DFT-PBEsol gives the tetragonal CuMo2Ru(1 1 0) surface in P4mm (9.0 Å thick film) an average DOS within approximately ±0.2 eV of the Fermi level of 1.035 states/eV per atom.